Computed values

cubic Co-Cu compound Co<sub>7</sub>Cu (Fm-3m, No. 225), lattice fixed to that of Pd<sub>7</sub>Cu
functional: LDA (VWN)
N(E) within ~0.2 eV of E<sub>F</sub>: 1.697 states/eV per atom
near-E<sub>F</sub> spin polarization: -77.84 %
highest spin magnetic moment among all atomic sites: 1.851 μB

tetragonal Zr-Pd-Ni-In compound Zr<sub>2</sub>PdNi<sub>3</sub>In<sub>2</sub> (P-4m2, No. 115)
functional: vdW-DF3-opt1
N(E) within ~0.2 eV of E<sub>F</sub>: 0.746 states/eV per atom

SbAlP2 (P-4m2), at 2 GPa
functional: r²SCAN
N(E) within ~0.2 eV of E<sub>F</sub>: 0.352 states/eV per atom
Fermi velocity averaged over the Fermi surface: 5.421 10⁵ m/s

rhombohedral Sr-Rh-Ag compound Sr<sub>4</sub>RhAg<sub>3</sub> (R-3m, No. 166)
functional: r2SCAN+rVV10
N(E) within ~0.2 eV of E<sub>F</sub>: 0.529 states/eV per atom

Ir2GeSi (P4/nmm)
functional: DFT-LDA
N(E) within ~0.2 eV of E<sub>F</sub>: 0.721 states/eV per atom

Cs2RbAgF6 (Fm-3m)
functional: LDA (VWN)
remark: doubtful: the average over energy may be far from the value at the Fermi level itself, and can even change the other way
N(E) within ~0.2 eV of E<sub>F</sub>: 0.964 states/eV per atom

AlGa (Cmcm), on the lattice of AlSb
functional: HSE
remark: doubtful
N(E) within ~0.2 eV of E<sub>F</sub>: 0.550 states/eV per atom
Fermi velocity averaged over the Fermi surface: 9.680 10⁵ m/s

NpSbTe (P4/nmm)
functional: r²SCAN
N(E) within ~0.2 eV of E<sub>F</sub>: 0.384 states/eV per atom
near-E<sub>F</sub> spin polarization: 52.16 %
highest spin magnetic moment among all atomic sites: 3.880 μB

tetragonal Sc-Rh-Sn-Al compound ScRhSnAl<sub>4</sub> (P4/mmm, No. 123), +0.5% (100) biaxial strain
functional: r²SCAN
N(E) within ~0.2 eV of E<sub>F</sub>: 0.299 states/eV per atom
ΔE vs. the undeformed cell: 0.687 meV per atom
mean in-plane stress (negative in compression): 1.166 GPa

cubic Mo-Ni compound MoNi<sub>7</sub> (Fm-3m, No. 225)
functional: GGA-PBEsol
N(E) within ~0.2 eV of E<sub>F</sub>: 1.327 states/eV per atom
near-E<sub>F</sub> spin polarization: -21.68 %
shear modulus (VRH average): 99.77 GPa
isotropic Young's modulus in the Voigt–Reuss–Hill (VRH) scheme: 262.7 GPa
C11: 319.0 GPa
C12: 198.9 GPa

Cr2PtB2 (Immm)
functional: DFT-LDA
remark: not the ground state; doubtful
N(E) within ~0.2 eV of E<sub>F</sub>: 0.768 states/eV per atom

1T-VSe<sub>2</sub>, pressurized to 0.5 GPa
functional: DFT-LDA
N(E) within ~0.2 eV of E<sub>F</sub>: 0.785 states/eV per atom
Fermi velocity averaged over the Fermi surface: 2.803 10⁵ m/s
near-E<sub>F</sub> spin polarization: -0.07 %
highest spin magnetic moment among all atomic sites: 0.406 μB

MnSe (P63/mmc)
functional: DFT-LDA
remark: not the ground state
N(E) within ~0.2 eV of E<sub>F</sub>: 0.953 states/eV per atom
Fermi velocity averaged over the Fermi surface: 2.622 10⁵ m/s
near-E<sub>F</sub> spin polarization: -44.68 %
highest spin magnetic moment among all atomic sites: 2.733 μB
shear modulus (VRH average): 37.05 GPa
isotropic Young's modulus in the Voigt–Reuss–Hill (VRH) scheme: 90.98 GPa

ZrGa2-type TiAl<sub>2</sub>, applied [001]–[010] shear of +6.75%
functional: v2-sregTM
N(E) within ~0.2 eV of E<sub>F</sub>: 0.448 states/eV per atom

hexagonal Fe<sub>6</sub>InSi (iron indium silicide) (P-6m2, No. 187)
functional: GGA-PBEsol
N(E) within ~0.2 eV of E<sub>F</sub>: 0.588 states/eV per atom
near-E<sub>F</sub> spin polarization: -26.09 %
highest spin magnetic moment among all atomic sites: 2.166 μB
MAE per atom (> 0 for easy axis): -0.083 meV per atom
E<sub>MCA</sub>/V (easy axis positive): -1.102 MJ/m³
element-resolved orbital moment for the most magnetic element: 0.054 μB

trigonal NbZrInC (niobium zirconium indium carbide) (P-3m1, No. 164)
functional: GGA-PBEsol
N(E) within ~0.2 eV of E<sub>F</sub>: 0.324 states/eV per atom
shear modulus (VRH average): 99.04 GPa
isotropic Young's modulus in the Voigt–Reuss–Hill (VRH) scheme: 243.4 GPa
C11: 290.7 GPa
C12: 78.46 GPa
C13: 88.08 GPa

rhombohedral Sn<sub>2</sub>PSe<sub>2</sub> (R-3m, No. 166), under uniaxial strain of +1.6% in the [11-20] direction
functional: vdW-DF-cx
N(E) within ~0.2 eV of E<sub>F</sub>: 0.231 states/eV per atom

orthorhombic Y-Zn-Ga compound YZn<sub>4</sub>Ga<sub>2</sub> (Cmmm, No. 65), pressurized to 5 GPa
functional: MS1
N(E) within ~0.2 eV of E<sub>F</sub>: 0.265 states/eV per atom

tetragonal Fe-Sn compound Fe<sub>7</sub>Sn (I4/mmm, No. 139)
functional: BEEF-vdW
N(E) within ~0.2 eV of E<sub>F</sub>: 0.721 states/eV per atom
near-E<sub>F</sub> spin polarization: -42.14 %
highest spin magnetic moment among all atomic sites: 2.531 μB

trigonal Cr-Pt-Ga compound CrPtGa (P3m1, No. 156)
functional: HSE
N(E) within ~0.2 eV of E<sub>F</sub>: 0.202 states/eV per atom
near-E<sub>F</sub> spin polarization: 44.63 %
highest spin magnetic moment among all atomic sites: 3.891 μB

cubic Rh-Au compound Rh<sub>3</sub>Au (Pm-3m, No. 221), lattice fixed to that of Pt<sub>3</sub>Au
functional: GGA-PBEsol
N(E) within ~0.2 eV of E<sub>F</sub>: 2.224 states/eV per atom
Fermi velocity averaged over the Fermi surface: 2.585 10⁵ m/s

tetragonal Sc<sub>2</sub>MnAgC (scandium manganese silver carbide) (P4/mmm, No. 123)
functional: DFT-LDA
remark: not the ground state
N(E) within ~0.2 eV of E<sub>F</sub>: 0.826 states/eV per atom
highest spin magnetic moment among all atomic sites: 0.000 μB
near-E<sub>F</sub> spin polarization: -37.33 %

tetragonal Ti-Ru-Al compound TiRu<sub>5</sub>Al<sub>4</sub> (P4/mmm, No. 123), pressurized to 5 GPa
functional: WC
N(E) within ~0.2 eV of E<sub>F</sub>: 0.743 states/eV per atom

Ba3GeAlSn2 (Imm2), -1.5% uniaxial strain along [100]
functional: r²SCAN
N(E) within ~0.2 eV of E<sub>F</sub>: 0.481 states/eV per atom
ΔE vs. the undeformed cell: 1.692 meV per atom
uniaxial tensile stress (negative in compression): -0.946 GPa

rhombohedral Ru-Co-Ni compound Ru<sub>2</sub>Co<sub>3</sub>Ni<sub>2</sub> (R3m, No. 160)
functional: GGA-PBEsol
remark: not the ground state
N(E) within ~0.2 eV of E<sub>F</sub>: 1.415 states/eV per atom
near-E<sub>F</sub> spin polarization: -32.27 %
highest spin magnetic moment among all atomic sites: 1.454 μB

Ru2PtAl3 (Cmmm)
functional: r2SCAN+rVV10
remark: doubtful: the average over energy may be far from the value at the Fermi level itself, and can even change the other way
N(E) within ~0.2 eV of E<sub>F</sub>: 0.228 states/eV per atom

rhombohedral Ti-Co-Ag compound Ti<sub>3</sub>Co<sub>4</sub>Ag (R-3m, No. 166)
functional: rMS-RPBEl
N(E) within ~0.2 eV of E<sub>F</sub>: 0.797 states/eV per atom

monoclinic Ni-Ag-Al compound NiAgAl<sub>3</sub> (Cm, No. 8)
functional: GGA-PBEsol
N(E) within ~0.2 eV of E<sub>F</sub>: 0.304 states/eV per atom

cubic Cu<sub>3</sub>AsS<sub>4</sub> (P-43m, No. 215), -2.4% biaxial strain in (001), no Poisson relaxation
functional: HSE
N(E) within ~0.2 eV of E<sub>F</sub>: 0.083 states/eV per atom

A15 Nb3Sn (Pm-3n), +3% biaxial strain in the (001) plane
functional: r²SCAN
N(E) within ~0.2 eV of E<sub>F</sub>: 1.076 states/eV per atom
mean in-plane stress (negative in compression): 7.531 GPa

orthorhombic MnZr<sub>3</sub>O (manganese zirconium oxide) (Cmcm, No. 63)
functional: r²SCAN
N(E) within ~0.2 eV of E<sub>F</sub>: 0.544 states/eV per atom
shear modulus (VRH average): 90.18 GPa
isotropic Young's modulus in the Voigt–Reuss–Hill (VRH) scheme: 228.4 GPa
Hill-averaged Poisson ratio: 0.267
polycrystalline P-wave velocity: 6.322 km s⁻¹
polycrystalline transverse sound velocity: 3.567 km s⁻¹

monoclinic ordered W<sub>0.4</sub>Mo<sub>0.6</sub> (C2/m, No. 12)
functional: DFT-LDA
N(E) within ~0.2 eV of E<sub>F</sub>: 0.547 states/eV per atom